Calculated properties

With HSE06-D3(BJ)//r²SCAN+rVV10, we obtain for the etch step (*O)3Si(CH3) + H2O(g) → (*O)3Si(OH) + CH4(g) (H2O replacing CH3) on amorphous SiO₂ surface bearing 4.1 Si-CH₃ groups per square nanometer (at the silicon atom originally bound to oxygen at 1.62, 1.64 and 1.67 Å and to carbon at 1.85 Å, with the 1.85 Å bond being cleaved, 1.45 nm² slab model) (remark: r2SCAN+rVV10 missed its lab check on barriers; may include the release of crowding strain; one patch of a glass that a learned potential made; one site of one small amorphous model) an E_act (adsorbed reactants → TS) of 2.17 eV, an ETS (relative to separated reactants) of 1.82 eV and a transition-state energy relative to the adsorbed products of 3.19 eV. With r²SCAN+rVV10, we obtain for the reaction Ta-O + NH3 → Ta-NH2 + H-O of one molecule with one Ta-O bond in a-Ta₂O₅ (one bond selected for low ETS, r = 2.04 Å, CN(attacked Ta) = 6 O, CN(leaving O) = 2 Ta, θ(Ta–O–Ta) = 110°) (remark: a learned potential made the glass; other bonds change too) a zero-point energy correction to the pre-reaction complex energy (relative to the free gas and the empty glass) of 0.16 eV. With r²SCAN+rVV10, we obtain for Y/Ti co-doped ZrO₂ (6.25/3.12 cat.%, antipolar o-phase, Pbca) with 1.56% of its O sites vacant for charge balance (σ = 0, single SQS configuration, Zr₂₉Y₂TiO₆₃) (remark: not checked against measurements) a calculated energy gap (counting any defect levels) of 3.6 eV. Calculations on the reaction CoCp2* → Co(Cp)* + (Cp)* on Al/Co-terminated CoAl(110) with r²SCAN+rVV10//rev-vdW-DF2 (remark: the same calculation in rev-vdW-DF2 missed its lab check; the program warned about an electronic state; the saddle has no imaginary mode on a rigid slab; the energy of spin polarization is rev-vdW-DF2's; DFT didn't follow the whole path; the slab's lower magnetic state isn't used) yield a transition-state energy relative to the adsorbed reactant of 0.97 eV. With CCSD(T)//ωB97X-D3(BJ), we obtain for gaseous GeH3(CF3) (name: (trifluoromethyl)germane) (remark: not checked against measurements) a vertical ionization energy of 12.04 eV and an IE_ad of 10.63 eV. Calculations on an O atom (bonded to 3 Al at 1.73 to 1.90 Å; 2.2 Å from the defect's centre; 2.0 Å into the amorphous Al2O3 from the interface) at interstitial H (charge -1; 2.0 Å into the amorphous Al2O3 from the interface) in a stack of amorphous ZrO₂/amorphous Al₂O₃ heterostructure with HSE06 hybrid DFT (remark: one small model of the interface; includes a wider rearrangement of the stack) yield a ground-state IAO charge of O of -0.90 e. With r²SCAN+rVV10, we obtain for wurtzite Al₀.₇₅Sc₀.₂₅N with zirconium substituted on 6.25% of cation sites and a compensating cation-vacancy concentration of 2.08% of cation sites (zero pressure, one Al₃₂Sc₁₂Zr₃N₄₈ SQS, single-domain state) (remark: this method missed its lab check) a 33 component of the piezoelectric strain tensor d of 20.5 pm/V, a 31 component of the piezoelectric strain tensor d of -7.1 pm/V, a 15 component of the piezoelectric strain tensor d of -2.1 pm/V and a d33,f piezo coefficient of a clamped thin film (c-axis direction) of 12.25 pm/V. Calculations on an O atom (bonded to 3 In; 3.81 Å from the defect) at interstitial H (charge +1; as a hydroxyl; nearest metals In at 2.6 Å, In at 2.7 Å, In at 2.8 Å, Ga at 3.0 Å and In at 3.2 Å) in amorphous In-Ga-Zn oxide (In:Ga:Zn = 10:1:1) with HSE06 on r²SCAN geometries (remark: such values missed their lab check; a learned potential made the glass) yield an oxygen-17 quadrupolar coupling C_Q of 5.41 MHz. Calculations on a suspended 0.79 nm diameter [111]-oriented nanowire of cubic TiN (Fm-3m) (38 atoms per unit cell, composition Ti₁₉N₁₉, T = 300 K, transport along the wire axis) with r2SCAN meta-GGA (remark: not checked against measurements; magnetic here, unlike the bulk, perhaps spuriously; very sensitive to the Fermi level; the k-mesh may miscount a channel) yield a conductance in the ballistic limit of 1.07 G₀, a ballistic electrical conductance divided by cross-section area of 0.169 ×10¹⁵ S/m², a ballistic conductance per area normalized to the bulk value of 0.128, a conductivity relative to bulk at the same constant relaxation time of 0.0195 and a relative contribution of the majority spin channel to the total ballistic conductance of 94 %. With r²SCAN+rVV10, we obtain for BCl₃ on fluorinated α-Al₂O₃(0001), bridging F density 15.3 × 10¹⁴ cm⁻² (intact molecule, surface coverage 0.73 nm^-2) (remark: not checked against measurements) an adsorption energy (negative if bound) of -0.31 eV. With HSE06 (relaxed in HSE06), we obtain for self-trapped holes (a peroxide at charge +2) in amorphous In-Ga-Zn oxide (In:Ga:Zn = 2:3:1) (on atoms within a few Å of an O site at the top of the valence band, originally bonded to Zn at 1.90 Å, Zn at 1.92 Å, In at 2.07 Å) (remark: a learned potential made the glass; not checked against measurements, and a related check on crystals missed; one site in one model) a U_eff of -0.60 eV. Calculations on La in place of Hf at the 180° domain wall on (010) in polar orthorhombic (Pca21) HfO2 (with the tetragonal pattern kept and the polar layers in register, at -1% biaxial strain across the polar axis, charge -1, defect at (0, 0, 0) of the non-polar parent's cell, one defect per 53 Å² of wall) with r²SCAN on r²SCAN+rVV10 geometries (remark: not checked against measurements; the wall slides freely from some places; uncorrected for its images' field, which can attract the wall) yield an E_bind (defect–wall, positive when attractive) of 0.271 eV. Calculations on Sn on Ga's site next to a vacancy of Zn in InGaZnO4 (P2/m) (with its cations ordered, in its lowest form at each charge) with HSE06 hybrid DFT (remark: not checked against measurements) yield a min eig(Pij), elastic dipole tensor, q = -1, EF − E_VBM = 0 (positive for expansion) of 4.8 eV, a middle principal elastic dipole moment at charge -1, Fermi level at VBM (sign convention: positive expands the crystal) of 9.9 eV and a largest principal value of the elastic dipole tensor in charge state -1 with the Fermi level at the VBM (positive for lattice expansion) of 10.3 eV. Calculations on Rh(C2H4)Cp adsorbed on Si-terminated MnP-type RhSi(011) (axes b < a < c) with rev-vdW-DF2 yield a minimum adsorbate–surface Rh–Si distance of 2.48 Å, a shortest Rh(adsorbate)–Rh(surface) bond length of 2.96 Å, a maximum Rh–C bond distance in the adsorbate of 2.35 Å and a longest carbon-carbon bond length in the adsorbate of 1.44 Å. With HSE06 on r²SCAN geometries, we obtain for an In atom (bonded to 6 O; 2.32 Å from the defect) at an O vacancy (charge 0; the missing O was bonded to 2 In and 2 Ga; nearest metals In at 1.9 Å, Ga at 2.2 Å, In at 2.3 Å, Ga at 2.4 Å and In at 2.9 Å) in amorphous mixed oxide of indium, gallium and zinc in the atomic proportions 3:2:1 (remark: such values missed their lab check, which had only other elements; a learned potential made the glass) a ¹¹⁵In NMR quadrupolar coupling parameter C_Q of 174 MHz. With HSE06 on r²SCAN geometries, we obtain for an In atom (bonded to 5 O and 1 H; to 5 O without the defect; 2.13 Å from the defect) at an O vacancy holding two H (charge 0; as two H on metals; the missing O was bonded to 1 In and 2 Ga; nearest metals Ga at 1.9 Å, Ga at 2.0 Å, In at 2.2 Å, In at 3.2 Å and Ga at 3.2 Å) in amorphous In-Ga oxide (In:Ga = 1:1) (remark: such values missed their lab check, which had only other elements; a learned potential made the glass) a ¹¹⁵In NMR quadrupolar coupling parameter C_Q of -165 MHz.